Calculated properties

crystal	space group	system	theory	remark	calculated E<sub>g</sub> [eV]	experiment
Mg<sub>3</sub>Ni<sub>2</sub>In<sub>2</sub>	R-3m	(11-20) slab, d<sub>slab</sub> = 11.2 Å	r²SCAN	-	0.00	-
Co<sub>2</sub>AgSn<sub>4</sub>	R-3m	(10-11) slab, d<sub>slab</sub> = 7.1 Å	HISS	-	0.00	-
InGa2Al2BAs6	Cm	-	SOGGA11	doubtful: the gap is so narrow that the bands may be crossed or inverted	0.07	-
Ti3VO8	C222	-	AM05	-	0.00	-
BeHg<sub>3</sub>S<sub>2</sub>Te<sub>2</sub>	Cm	-	r²SCAN	-	0.00	-
NbCo<sub>2</sub>	P6<sub>3</sub>/mmc	(10-10) slab, d<sub>slab</sub> = 8.2 Å	HSE06	-	0.00	bulk NbCo2 (MgCu2 type, Fd-3m): band gap = 0 eV (a metal, no gap)
BaCo2N2	I4/mcm	(101) surface, 5.0 Å film	PBEsol	-	0.00	-
SrAu2SiSe4	I222	(010) surface, 11.6 Å film	HISS	-	2.50	-
ScAgTe<sub>2</sub>	P-42<sub>1</sub>m	(1 0 1) slab, d<sub>slab</sub> = 15.1 Å	HSE06	-	1.36	-
InSiS3	P-31m	-	HSE12s	-	2.36	-
Pd<sub>5</sub>Au<sub>7</sub>	-	film, in (100) orientation,, ~13 Å slab cut parallel to the {10-12} planes of the hexagonal parent structure	HISS	-	0.00	-
NbV<sub>2</sub>C	Cmcm	-	HSE06	-	0.00	-
MgO	P6<sub>3</sub>mc	(11-20) slab, d<sub>slab</sub> = 4.9 Å	HSE06	-	4.14	bulk MgO (Fm-3m): band gap = 7.6 eV
Pt<sub>4</sub>In	I4/m	(1 0 0) slab, d<sub>slab</sub> = 12.5 Å	PBEsol	-	0.00	-
SrLaPt2As2	P-3m1	-	HSE06	-	0.00	-
HfTiCu	P4/nmm	(110) surface, 4.3 Å film	r²SCAN+rVV10	-	0.00	-
KMnF<sub>3</sub>	P2<sub>1</sub>/m	(1 0 0) slab, d<sub>slab</sub> = 8.8 Å	HSE06	not the ground state	3.70	-
Sr<sub>2</sub>NiCu	P6<sub>3</sub>/mmc	(10-10) slab, d<sub>slab</sub> = 7.2 Å	HSE06	-	0.00	-
CaZnCdTeO<sub>6</sub>	R3	-	CAM-B3LYP	-	6.70	-
Pt<sub>3</sub>Cu	P4/mmm	-	HISS	-	0.00	-
YZn<sub>2</sub>Ga<sub>2</sub>	I4/mmm	(1 0 0) slab, d<sub>slab</sub> = 12.1 Å	r²SCAN+D3(BJ)-ATM	-	0.00	-
Fe<sub>2</sub>Ir	C2/m	(1 1 0) slab, d<sub>slab</sub> = 10.5 Å	HISS	-	0.00	-
CaPdCd	Pnma	(0 1 0) slab, d<sub>slab</sub> = 8.6 Å	HSE06	-	0.00	-
Ti6Bi2P	P-62m	-	HSE06	-	0.00	-